Calculated properties

Hf₄Pt₃Au in Pm by r2SCAN → mean bond length between the Au site and its 9 nearest neighbours 2.863 Å